First-principles data

We ran r2SCAN on HoIr2Si2 (I4/mmm, #139) and found that its Ho 5d PDOS at EF (states/eV/Ho atom) is 0.55, its Ir 5d PDOS at EF (states/eV/Ir atom) is 0.30 and its Si 3p PDOS at EF (states/eV/Si atom) is 0.19. When CaIn3Bi4 (C2/m) is calculated with r²SCAN+rVV10, the Ca 3d PDOS at EF (states/eV/Ca atom) is 0.29, the In 5s PDOS at EF (states/eV/In atom) is 0.11, the In 5p PDOS at EF (states/eV/In atom) is 0.23, the Bi 6s PDOS at EF (states/eV/Bi atom) is 0.036 and the Bi 6p PDOS at EF (states/eV/Bi atom) is 0.49. When B4Ni4Zr (P42/nmc, #137) is calculated with r2SCAN, the Zr 4d PDOS at EF (states/eV/Zr atom) is 0.71, the Ni 3d PDOS at EF (states/eV/Ni atom) is 0.54 and the B 2p PDOS at EF (states/eV/B atom) is 0.26. When Cu4Ge4Tm3 (Immm, #71) is calculated with r2SCAN, the Tm 5d PDOS at EF (states/eV/Tm atom) is 0.30, the Cu 3d PDOS at EF (states/eV/Cu atom) is 0.080, the Ge 4s PDOS at EF (states/eV/Ge atom) is 0.011 and the Ge 4p PDOS at EF (states/eV/Ge atom) is 0.16. When Pd2Zn (P2/m, #10) is calculated with r2SCAN, the Pd 4d PDOS at EF (states/eV/Pd atom) is 0.34 and the Zn 3d PDOS at EF (states/eV/Zn atom) is 0.006. We ran r2SCAN on Pd4YZn8 (I4/mmm, #139) and found that its Y 4d PDOS at EF (states/eV/Y atom) is 1.40, its Pd 4d PDOS at EF (states/eV/Pd atom) is 0.20 and its Zn 3d PDOS at EF (states/eV/Zn atom) is 0.010. We ran r2SCAN on Nb3Ta4Ti (Pmmm, #47) and found that its Ti 3d PDOS at EF (states/eV/Ti atom) is 1.38, its Ta 5d PDOS at EF (states/eV/Ta atom) is 1.05 and its Nb 4d PDOS at EF (states/eV/Nb atom) is 1.10. We ran r2SCAN on Al2Co3CuZr2 (P3m1, #156) and found that its Zr 4d PDOS at EF (states/eV/Zr atom) is 0.62, its Co 3d PDOS at EF (states/eV/Co atom) is 0.49, its Cu 3d PDOS at EF (states/eV/Cu atom) is 0.094 and its Al 3p PDOS at EF (states/eV/Al atom) is 0.44. We ran r2SCAN on Ba5O15ScTi4 (Cm, #8) and found that its Ba 5d PDOS at EF (states/eV/Ba atom) is 0.024, its Sc 3d PDOS at EF (states/eV/Sc atom) is 0.015, its Ti 3d PDOS at EF (states/eV/Ti atom) is 0.007 and its O 2p PDOS at EF (states/eV/O atom) is 0.44. When ScHfInGa (P4mm) is calculated with r2SCAN, the Sc 3d PDOS at EF (states/eV/Sc atom) is 1.03, the Hf 5d PDOS at EF (states/eV/Hf atom) is 1.03, the In 5s PDOS at EF (states/eV/In atom) is 0.026, the In 5p PDOS at EF (states/eV/In atom) is 0.25, the Ga 4s PDOS at EF (states/eV/Ga atom) is 0.033 and the Ga 4p PDOS at EF (states/eV/Ga atom) is 0.22. We ran r2SCAN on Cu2Ga2Hf2NiPd (P-4m2, #115) and found that its Hf 5d PDOS at EF (states/eV/Hf atom) is 0.59, its Ni 3d PDOS at EF (states/eV/Ni atom) is 0.40, its Pd 4d PDOS at EF (states/eV/Pd atom) is 0.15, its Cu 3d PDOS at EF (states/eV/Cu atom) is 0.12, its Ga 4s PDOS at EF (states/eV/Ga atom) is 0.013 and its Ga 4p PDOS at EF (states/eV/Ga atom) is 0.21. We ran r2SCAN on Y3Pd2Cu (P21/m) and found that its Y 4d PDOS at EF (states/eV/Y atom) is 0.96, its Pd 4d PDOS at EF (states/eV/Pd atom) is 0.12 and its Cu 3d PDOS at EF (states/eV/Cu atom) is 0.066. When In8Mg2Sn (C2/m, #12) is calculated with r2SCAN, the In 5s PDOS at EF (states/eV/In atom) is 0.12, the In 5p PDOS at EF (states/eV/In atom) is 0.35, the Sn 5s PDOS at EF (states/eV/Sn atom) is 0.099 and the Sn 5p PDOS at EF (states/eV/Sn atom) is 0.36. We ran r2SCAN on CCaSi2W2 (P4/mmm, #123) and found that its Ca 3d PDOS at EF (states/eV/Ca atom) is 0.17, its W 5d PDOS at EF (states/eV/W atom) is 0.72, its Si 3p PDOS at EF (states/eV/Si atom) is 0.26 and its C 2p PDOS at EF (states/eV/C atom) is 0.20. We ran r2SCAN on La2Bi2O7 (Fd-3m) and found that its La 5d PDOS at EF (states/eV/La atom) is 0.073, its La 4f PDOS at EF (states/eV/La atom) is 0.067, its Bi 6s PDOS at EF (states/eV/Bi atom) is 0.72, its Bi 6p PDOS at EF (states/eV/Bi atom) is 0.061 and its O 2p PDOS at EF (states/eV/O atom) is 0.48. We ran r2SCAN on AuCa2In2Pd3 (P3m1, #156) and found that its Ca 3d PDOS at EF (states/eV/Ca atom) is 0.29, its Pd 4d PDOS at EF (states/eV/Pd atom) is 0.18, its Au 5d PDOS at EF (states/eV/Au atom) is 0.072, its In 5s PDOS at EF (states/eV/In atom) is 0.071 and its In 5p PDOS at EF (states/eV/In atom) is 0.73.